crystal  space group  theory  remark  result
YHfSn  P4/nmm, No. 129  PBEsol  -  Wulff-shape surface energy Σγ_hkl A_hkl/ΣA_hkl 1.19 J/m^2; fraction of the Wulff shape covered by the predominant {hkl} family 39 %; degree of flatness of the equilibrium particle shape 1.7; elongation ratio of the Wulff shape 1; sphericity of the Wulff shape 0.88; ΔE_f (5 nm particle) -0.348 eV per atom
Nb3N2  Immm, No. 71  r2SCAN+rVV10  -  Wulff-shape surface energy Σγ_hkl A_hkl/ΣA_hkl 2.15 J/m^2; fraction of the Wulff shape covered by the predominant {hkl} family 63 %; degree of flatness of the equilibrium particle shape 1.02; elongation ratio of the Wulff shape 1.16; sphericity of the Wulff shape 0.85; ΔE_f (5 nm particle) -0.901 eV per atom
SrIr2Ga3  P6/mmm, No. 191  r2SCAN  -  Wulff-shape surface energy Σγ_hkl A_hkl/ΣA_hkl 0.91 J/m^2; degree of flatness of the equilibrium particle shape 1; elongation ratio of the Wulff shape 1.1; sphericity of the Wulff shape 0.94; ΔE_f (5 nm particle) -0.346 eV per atom
Au7Zn  C2/m, No. 12  r2SCAN+rVV10  -  Wulff-shape surface energy Σγ_hkl A_hkl/ΣA_hkl 1.261 J/m^2; degree of flatness of the equilibrium particle shape 1.01; elongation ratio of the Wulff shape 1; sphericity of the Wulff shape 0.95; ΔE_f (5 nm particle) 0.105 eV per atom
Zr2ZnN  P63/mmc, No. 194  r2SCAN  with most of the surface rearranged  Wulff-shape surface energy Σγ_hkl A_hkl/ΣA_hkl 1.61 J/m^2; fraction of the Wulff shape covered by the predominant {hkl} family 33 %; degree of flatness of the equilibrium particle shape 1; elongation ratio of the Wulff shape 1.25; sphericity of the Wulff shape 0.94; ΔE_f (5 nm particle) -0.855 eV per atom
MgGa2Al  Pnma, No. 62  PBEsol  -  Wulff-shape surface energy Σγ_hkl A_hkl/ΣA_hkl 0.741 J/m^2; fraction of the Wulff shape covered by the predominant {hkl} family 32 %; degree of flatness of the equilibrium particle shape 1.09; elongation ratio of the Wulff shape 1.07; sphericity of the Wulff shape 0.94; ΔE_f (5 nm particle) 0.026 eV per atom
BeCdSn2As4  I-4, No. 82  r2SCAN+rVV10  -  Wulff-shape surface energy Σγ_hkl A_hkl/ΣA_hkl 0.813 J/m^2; fraction of the Wulff shape covered by the predominant {hkl} family 33 %; degree of flatness of the equilibrium particle shape 1; elongation ratio of the Wulff shape 1.08; sphericity of the Wulff shape 0.96; ΔE_f (5 nm particle) -0.038 eV per atom
Cr3TiTe8  P-3m1, No. 164  r2SCAN+rVV10  -  Wulff-shape surface energy Σγ_hkl A_hkl/ΣA_hkl 0.42 J/m^2; fraction of the Wulff shape covered by the predominant {hkl} family 54 %; degree of flatness of the equilibrium particle shape 2.66; elongation ratio of the Wulff shape 1; sphericity of the Wulff shape 0.79; ΔE_f (5 nm particle) -0.369 eV per atom
Sc4HfN4  I4/m, No. 87  r2SCAN+rVV10  -  Wulff-shape surface energy Σγ_hkl A_hkl/ΣA_hkl 1.74 J/m^2; fraction of the Wulff shape covered by the predominant {hkl} family 62 %; degree of flatness of the equilibrium particle shape 1.08; elongation ratio of the Wulff shape 1; sphericity of the Wulff shape 0.84; ΔE_f (5 nm particle) -1.765 eV per atom
La4Bi2Te  P4/mmm, No. 123  r2SCAN+rVV10  -  Wulff-shape surface energy Σγ_hkl A_hkl/ΣA_hkl 0.587 J/m^2; fraction of the Wulff shape covered by the predominant {hkl} family 64 %; degree of flatness of the equilibrium particle shape 1; elongation ratio of the Wulff shape 1.1; sphericity of the Wulff shape 0.85; ΔE_f (5 nm particle) -0.906 eV per atom
Nb4NiSn2  I4/mcm, No. 140  r2SCAN  -  Wulff-shape surface energy Σγ_hkl A_hkl/ΣA_hkl 1.58 J/m^2; fraction of the Wulff shape covered by the predominant {hkl} family 49.1 %; degree of flatness of the equilibrium particle shape 1; elongation ratio of the Wulff shape 1.34; sphericity of the Wulff shape 0.92; ΔE_f (5 nm particle) 0.105 eV per atom
Cu2HgSnTe4  I-42m, No. 121  PBEsol  -  Wulff-shape surface energy Σγ_hkl A_hkl/ΣA_hkl 0.361 J/m^2; fraction of the Wulff shape covered by the predominant {hkl} family 34 %; degree of flatness of the equilibrium particle shape 1.09; elongation ratio of the Wulff shape 1; sphericity of the Wulff shape 0.96; ΔE_f (5 nm particle) -0.026 eV per atom
MoAlB MAB phase  Cmcm, No. 63  r2SCAN  -  Wulff-shape surface energy Σγ_hkl A_hkl/ΣA_hkl 2.28 J/m^2; fraction of the Wulff shape covered by the predominant {hkl} family 46 %; degree of flatness of the equilibrium particle shape 1.19; elongation ratio of the Wulff shape 1.03; sphericity of the Wulff shape 0.92; ΔE_f (5 nm particle) -0.269 eV per atom
Sc4As3S  R-3m, No. 166  r2SCAN+rVV10  -  Wulff-shape surface energy Σγ_hkl A_hkl/ΣA_hkl 0.86 J/m^2; fraction of the Wulff shape covered by the predominant {hkl} family 99 %; degree of flatness of the equilibrium particle shape 1.003; elongation ratio of the Wulff shape 1; sphericity of the Wulff shape 0.81; ΔE_f (5 nm particle) -1.608 eV per atom
LiYNi2Ge2  Pmc21  r2SCAN  -  Wulff-shape surface energy Σγ_hkl A_hkl/ΣA_hkl 1.255 J/m^2; fraction of the Wulff shape covered by the predominant {hkl} family 29 %; degree of flatness of the equilibrium particle shape 1.25; elongation ratio of the Wulff shape 1.07; sphericity of the Wulff shape 0.94; ΔE_f (5 nm particle) -0.443 eV per atom
Ti2NiSi2  P4/mbm  r2SCAN  -  Wulff-shape surface energy Σγ_hkl A_hkl/ΣA_hkl 2.07 J/m^2; degree of flatness of the equilibrium particle shape 1; elongation ratio of the Wulff shape 1.07; sphericity of the Wulff shape 0.96; ΔE_f (5 nm particle) -0.541 eV per atom